DFT results

crystal; case; method; EB(Ru 3d5/2) (EF = 0, calibrated to one experimental line) [eV]; Ru 3d5/2 CLS relative to the substrate component [eV]; initial-state contribution to the Ru 3d5/2 core-level shift relative to the substrate peak [eV]; relaxation contribution to the Ru 3d5/2 chemical shift with respect to the substrate peak [eV]
adsorbate-free Ru (0001) facet; "surface Ru atom (bonded to H and 9 Ru, and to C of the adsorbate; level with the adsorbate-free surface's top heavy atom; one of 2 alike) beside intact adsorbed C2H4, coverage 0.99 per nm²"; r2SCAN ΔSCF on r2SCAN+rVV10 geometries; 279.75; -0.25; -0.22; -0.03